DFT results

* ruthenium beryllium germanide (RuBeGe) (P4/nmm): DFT-r2SCAN formation energy -0.18 eV/atom
* Hg₃S₃O₄ (R3m): rev-vdW-DF2 formation energy -0.70 eV/atom